At the r²SCAN level, a F–N defect pair (F_O–N_O) in monoclinic ZrO₂ (space group P2₁/c) shows a lowest energy found at a separation of 3.6 Å relative to the nearest-neighbor pair (charge state 0) of 0.10 eV, a lowest energy found at a separation of 4.04 Å relative to the nearest-neighbor pair (charge state 0) of 0.03 eV, a lowest energy found at a separation of 4.05 Å relative to the nearest-neighbor pair (charge state 0) of 0.11 eV, a lowest energy found at a separation of 4.2 Å relative to the nearest-neighbor pair (charge state 0) of 0.06 eV, a lowest energy found at a separation of 4.3 Å relative to the nearest-neighbor pair (charge state 0) of -0.03 eV and a lowest energy found at a separation of 4.64 Å relative to the nearest-neighbor pair (charge state 0) of 0.14 eV.

According to r²SCAN, a C–N defect pair (C_O–N_O) in HfO₂ (space group Pca2₁) has a lowest energy found at a separation of 3.8 Å relative to the nearest-neighbor pair (charge state -3) of -0.09 eV.

According to r²SCAN, F on O's site next to a vacancy of Sn in α-SnO (space group P4/nmm) has a lowest energy found at a separation of 4.24 Å relative to the nearest-neighbor pair (charge state -1) of 0.52 eV and a lowest energy found at a separation of 4.41 Å relative to the nearest-neighbor pair (charge state -1) of 0.31 eV.

According to r²SCAN, a Mg–O defect pair (Mg_Ga–O_N) in GaN has a lowest energy found at a separation of 3.23 Å relative to the nearest-neighbor pair (charge state 0) of 0.53 eV, a lowest energy found at a separation of 3.73 Å relative to the nearest-neighbor pair (charge state 0) of 0.58 eV, a lowest energy found at a separation of 3.74 Å relative to the nearest-neighbor pair (charge state 0) of 0.58 eV and a lowest energy found at a separation of 4.54 Å relative to the nearest-neighbor pair (charge state 0) of 0.59 eV.

At the r²SCAN level, a Mg–O defect pair (Mg_Al–O_N) in AlN shows a lowest energy found at a separation of 3.08 Å relative to the nearest-neighbor pair (charge state 0) of 0.67 eV, a lowest energy found at a separation of 3.64 Å relative to the nearest-neighbor pair (charge state 0) of 0.69 eV and a lowest energy found at a separation of 4.37 Å relative to the nearest-neighbor pair (charge state 0) of 0.69 eV.

At the r²SCAN level, a N–Si defect pair (N_O–Si_Al) in theta-Al₂O₃ shows a lowest energy found at a separation of 3.28 Å relative to the nearest-neighbor pair (charge state 0) of 0.81 eV, a lowest energy found at a separation of 3.42 Å relative to the nearest-neighbor pair (charge state 0) of 0.85 eV, a lowest energy found at a separation of 4.1 Å relative to the nearest-neighbor pair (charge state 0) of 0.80 eV, a lowest energy found at a separation of 4.21 Å relative to the nearest-neighbor pair (charge state 0) of 0.77 eV, a lowest energy found at a separation of 4.23 Å relative to the nearest-neighbor pair (charge state 0) of 0.88 eV and a lowest energy found at a separation of 4.39 Å relative to the nearest-neighbor pair (charge state 0) of 0.86 eV.

At the r²SCAN level, a Ge–Te defect pair (Ge_Si–Te_Si) in Si shows a lowest energy found at a separation of 3.85 Å relative to the nearest-neighbor pair (charge state +2) of 0.06 eV, a lowest energy found at a separation of 4.52 Å relative to the nearest-neighbor pair (charge state +2) of 0.05 eV and a lowest energy found at a separation of 5.45 Å relative to the nearest-neighbor pair (charge state +2) of 0.05 eV.

According to r²SCAN, Mg on In's site next to Se on P's site in zinc-blende InP (space group F-43m) has a lowest energy found at a separation of 4.9 Å relative to the nearest-neighbor pair (charge state 0) of 0.29 eV.